First-principles data

| Formula | Space group | System | expt. | Functional | Remark | Result |
|---|---|---|---|---|---|---|
| NaWO2N | P212121 | - | - | r2SCAN+rVV10 | - | magnetization M 0.00 μB per atom |
| HfIr$_6$Ga intermetallic | #225 | - | - | DFT (r2SCAN) | - | magnetization M 0.00 μB per atom |
| LuMg$_2$Ni intermetallic | #63 | - | - | r2SCAN, for the best-conducting or the mean polarisation | - | lowest plasmon energy for the most conductive or the average polarisation 12.48 eV |
| K$_2$ZnO$_2$ (potassium zinc oxide) | #72 | temperature: 300 | - | Boltzmann equation in PET-MAD (on a structure that the potential relaxed and DFT didn't) | - | mean phonon thermal conductivity κ$_{ph}$ at 300 K from the Peierls-Boltzmann equation with a learned interatomic potential 1.40 W/m·K; κ$_L$ along the highest-κ$_L$ direction (BTE, MLIP, 300 K) 2.00 W/m·K; lattice thermal conductivity along the least conductive direction at 300 K (BTE, machine-learned potential) 0.90 W/m·K; max-to-min anisotropy ratio of the phonon thermal conductivity at 300 K from BTE calculations with a machine-learned force field 2.31; average lattice thermal conductivity without isotope scattering at 300 K from the Boltzmann transport equation with a machine-learned interatomic potential 1.40 W/m·K; mean ratio of phonon linewidth to phonon frequency at 300 K from the Boltzmann equation with MLIP force constants 7.8 % |
| RbClO$_4$ (rubidium perchlorate) | #141 | - | RbClO4 (Pnma): formation enthalpy -434.7 kJ/mol (298 K) | DFT (r2SCAN) | - | formation enthalpy -0.73 eV per atom |
| RbTaS3 | P63mc | - | - | hybrid DFT (HSE06) | - | calculated electronic band gap 0.81 eV |
| A15 Nb$_3$Te | - | - | - | r2SCAN, from the Fermi surface | - | mean intraband plasma frequency 4.64 eV |
| YBeI | P-3m1 | - | - | r2SCAN+rVV10 | - | D$_{calc}$ 4.76 g/cm³; cohesive energy 4.02 eV per atom; DOS at the Fermi level 0.426 per eV per atom |
| NaSH·H$_2$O | #9 | - | - | DFT (r2SCAN) | - | electronic dielectric constant 2.42; lowest zone-centre optical mode frequency 74 cm-1; highest Γ-point phonon frequency including LO–TO splitting 3363 cm-1; mean infrared-active phonon frequency 123 cm-1 |
| SrIn | Pm-3m | - | - | DFT (r2SCAN) | - | flat-surface absorptance averaged over the solar spectrum 34 %; plasmonic figure of merit −ε′/ε″ at 633 nm 0.97; reflectance R at λ = 633 nm 66 %; T$_{vis}$ (daylight, 10 nm thick film) 38 %; reflectivity difference ΔR between polarisations at λ = 633 nm 0 points; median-to-maximum ratio of the plasma frequencies along the three principal axes 1 |
| HoScB$_4$ (holmium scandium boride) | #191 | - | - | DFT (r2SCAN) | - | phonon-limited resistivity at 300 K along the most conductive direction (r2SCAN) 11.64 μΩ-cm; resistivity ratio of the least conductive to the most conductive direction at the r2SCAN level 1.07; electrical resistivity due to phonon scattering at 77 K, calculated with Ziman's formula and the r2SCAN functional 0.83 μΩ-cm; phonon-limited TCR at 300 K 0.503 % per K; electron transport lifetime τ$_{tr}$ at 300 K (Drude model, r2SCAN) 14.2 fs; intraband plasma energy at the r2SCAN level 5.38 eV |
| orthorhombic magnesium silicon nitride | - | carriers: electrons | - | HSE06 with spin-orbit coupling where it matters | - | electron effective mass m* 0.37 m0 |
| Te$_7$O$_{12}$F$_4$ | #1 | - | - | r2SCAN+rVV10 | - | magnetization M 0.00 μB per atom |
| Ti$_2$TcPt intermetallic | #225 | - | - | DFT-PBEsol | - | D$_{calc}$ 10.95 g/cm³; DOS at the Fermi level 0.82 per eV per atom |
| Hg$_2$NbCl$_7$ (mercury niobium chloride) | #9 | - | - | DFT (r2SCAN) | - | magnetization M 0.00 μB per atom |
| ordered Sn$_{0.5}$Ge$_{0.5}$Te | #160 | - | - | hybrid DFT (HSE06) | - | calculated electronic band gap 0.39 eV |
| LiCuI$_2$ (lithium copper iodide) | #122 | - | - | DFT-PBEsol | - | formation enthalpy -0.65 eV per atom |
| Cd$_7$In$_2$Te$_{10}$ (cadmium indium telluride) | #5 | - | - | r2SCAN+rVV10 | - | lightest principal electron mass 0.12 m0; effective electron mass m$_n$* in the direction of largest mass 0.15 m0; DOS effective mass of electrons m$_{de}$ 0.12 m0; vertical energy gap from the conduction band edge to the next band up 0.35 eV; minimum CB to CB+1 separation ΔE$_{min}$ around the CBM 0.27 eV; energy separation between the CBM and the opposite-spin conduction band edge 0.00 eV |
| CaIrSn$_2$ intermetallic | #63 | element: Sn | - | r2SCAN, calibrated | - | ¹¹⁹Sn isomer shift 1.75 mm/s |
| ZrBeSi (zirconium beryllium silicide) | #187 | - | - | DFT (r2SCAN) | - | magnetization M 0.00 μB per atom |
| SrPdP (strontium palladium phosphide) | #194 | - | - | DFT (r2SCAN) | - | root-mean-square Fermi speed ⟨v_F²⟩^(1/2) 6.77 10⁵ m/s; ω$_p$,mid/ω$_p$,min 7.3 |
| Mg$_6$PdAl$_2$ intermetallic | #189 | wavelength: 532, thickness: 10 | - | DFT-PBE | - | minimum ħω_p over polarizations 4.78 eV; reflectance R at λ = 532 nm 84 %; plasmonic figure of merit −ε′/ε″ at 532 nm 2.01; L* 93; red–green coordinate a* -1; CIE b* 0.00 |
| NaSH (sodium hydrosulfide) | #160 | - | - | r2SCAN+rVV10 | - | highest hole effective mass in any crystal direction 2.20 m0; energy separation between the highest and second-highest valence bands at the VBM k-point 0.00 eV; min[E$_{CB2}$(k) − E$_{CB1}$(k)] for k near the CBM 3.58 eV; minimum energy spacing between the highest and second-highest valence bands near the band edge 0.00 eV; energy separation between the CBM and the opposite-spin conduction band edge 0.00 eV; depth of the highest opposite-spin valence state below the valence band maximum 0.00 eV |
| Ta3TeSe5 | P3m1 | - | - | r2SCAN+rVV10 | - | D$_{calc}$ 8.50 g/cm³; cohesive energy 5.40 eV per atom |
| SbAsO$_4$ | #11 | - | - | an optimally tuned hybrid (PBE-based, with a spin-orbit correction) | - | offset of the lowest direct gap above the band gap, calculated with the optimally tuned hybrid 0.25 eV |
| AgTaO$_3$ (silver tantalate) | #167 | - | AgTaO3 (perovskite type): density 9.244 g/cm³ (X-ray cell volume) | r2SCAN+rVV10 | - | D$_{calc}$ 9.32 g/cm³; energy above the convex hull of competing phases -7 meV per atom; cohesive energy 6.28 eV per atom |
| hexagonal ditantalum nitride | #162 | wavelength: 633, thickness: 10 | - | DFT-PBEsol | - | minimum ħω_p over polarizations 3.36 eV; reflectance R at λ = 633 nm 54 %; plasmonic figure of merit −ε′/ε″ at 633 nm 0.00; L* 78; red–green coordinate a* 0.00; CIE b* 3 |
| Cs$_2$ZrTeI$_4$ | #99 | - | - | DFT (r2SCAN) | - | formation enthalpy -1.43 eV per atom |
| LaGeSbO$_6$ | #149 | temperature: 300, grain: 20 | - | DFT (r2SCAN) | - | largest principal value of the r2SCAN BTE lattice thermal conductivity tensor at 300 K 9.67 W/m·K; Tr(κ$_L$)/3 of the isotopically pure material at 300 K (BTE, r2SCAN functional) 8.91 W/m·K; 4-phonon to total scattering rate ratio for heat-carrying modes (phonon BTE, r2SCAN, 300 K) 4 %; phonon mean free path at which the normalized cumulative κ$_L$ reaches 0.5 (BTE with r2SCAN, T = 300 K) 28.6 nm |
| CsSb$_4$O$_6$I | #191 | - | - | r2SCAN+rVV10 | without LO-TO splitting | ω$_{max}$(Γ) 731 cm-1 |
| HoCuAl$_2$ intermetallic | #63 | - | - | DFT-PBEsol | - | V/N 17.4 Å^3/atom |
| Ti$_3$Fe$_4$Zn intermetallic | #229 | - | - | r2SCAN, from the Fermi surface | - | mean intraband plasma frequency 4.29 eV |